DFT results

DFT-r2SCAN run on rhombohedral Ir-Co-Ni compound IrCo₃Ni (R3m), (112̄0) facet, t_film = 5.1 Å finished: surface energy per unit area = 2.51 J/m2
r²SCAN+D3(BJ)-ATM+SOC run on FrNa2Bi (Pmmn) finished: D(E) averaged from about 0.2 eV below to about 0.2 eV above EF = 0.138 states/eV per atom
optPBE-vdW run on tetragonal Y-Sc-Cu compound YSc₃Cu₄ (P4/mmm), substitutional Nb on the Sc site (site 3 of 3), substituted fraction x = 1/12 (remark: doubtful: the average over energy may be far from the value at the Fermi level itself, and can even change the other way) finished: D(E) averaged from about 0.4 eV below to about 0.4 eV above EF = 0.884 states/eV per atom
DFT-PBEsol run on Mg2PdGa8 (Cmmm), Pb substituting for Ga (site 1 of 3), 1 in 24 finished: D(E) averaged from about 0.4 eV below to about 0.4 eV above EF = 0.366 states/eV per atom
vdW-DF3-opt1 run on cubic Mg-Rh-Ni-In compound MgRhNiIn (F4̄3m) finished: D(E) averaged from about 0.2 eV below to about 0.2 eV above EF = 0.561 states/eV per atom, mean carrier speed at the Fermi energy = 4.537 10⁵ m/s
DFT-HSE06 run on Y3RhGe3 (P-1), As substituting for Ge (next to 1 Ge, 3 Rh and 5 Y), 1 in 12 finished: D(E) averaged from about 0.4 eV below to about 0.4 eV above EF = 0.405 states/eV per atom
optB86b-vdW run on monoclinic Pb₃Mg₂S₃Se₂ (Cm), neutral Pb vacancy (site 1 of 3), 30-atom supercell finished: calculated largest energy gap near the Fermi level = 0.803 eV, calculated E_LUMO − E_HOMO = 0.000 eV
DFT-HSE06 run on rhombohedral ordered In₀.₇₅Ga₀.₂₅Te (R3̄m), (112̄0) facet, t_film = 8.6 Å finished: D(E) averaged from about 0.2 eV below to about 0.2 eV above EF = 0.261 states/eV per atom